- melt-quenched amorphous InGaZnO4 (quench rate 3 K/ps), O atom (bonded to 1 In, 2 Ga and 1 Zn; 3.26 Å from the defect) at an O vacancy (charge 0; the missing O was bonded to 3 In; nearest metals In at 1.9 Å, In at 2.0 Å, In at 2.1 Å, Zn at 2.9 Å and Ga at 3.4 Å): DFT (r2SCAN) (remark: such values missed their lab check; a learned potential made the glass) nuclear quadrupole coupling constant C_Q of ¹⁷O 1.61 MHz, asymmetry parameter of the nuclear quadrupole interaction 0.83
- ZrO2 in the tetragonal P42/nmc structure with Bi replacing 18.8% of the cations, charge-balanced by vacancies on 4.69% of the O sites, zero external stress, random alloy modelled by one Zr26Bi6O61 SQS: hybrid DFT (HSE06) (remark: not checked against measurements; the tetragonal cell is distorted, and is tetragonal only on average; the cell is held, and may deform if free) direction-averaged optical permittivity 4.93